According to r²SCAN+rVV10 with HSE06 band edges, the tetragonal SrTiN₂(001)/rhombohedral RbLaS₂(10-14) interface has a valence band offset Ev(film) − Ev(substrate) of 1.14 eV and a conduction band offset Ec(film) − Ec(substrate) of -0.371 eV. At the r²SCAN+rVV10 level, fcc Pd(111)/monoclinic MoO₂(100), fit 3 shows a work per unit area to separate the interface into two free surfaces of 1.96 J m⁻², a shortest film–substrate distance of 2.04 angstrom and a work function difference (film minus the substrate) of 0.965 eV. At the r²SCAN+rVV10 level, orthorhombic Ag₃Sn(001)/orthorhombic ScAlO₃(110) (remark: this method failed a lab check: work of separation) shows a work per unit area to separate the interface into two free surfaces of 0.692 J m⁻². According to r²SCAN+rVV10, face-centered cubic Ag(111)/monoclinic Ta₂O₅(100) (remark: this method failed a lab check: work of separation) has a work per unit area to separate the interface into two free surfaces of 0.647 J m⁻².